Computed values

Task: estimate the r2SCAN result for glassy magnesium silicon oxide (Mg0.52Si0.48O1.48) (remark: a learned potential made the glass).
Answer: formation energy E_f -2.922 eV/atom

Q: What does r2SCAN give for glassy (Al0.5La0.5)2O3 (remark: a learned potential made the glass)?
A: The formation energy E_f is -3.423 eV/atom.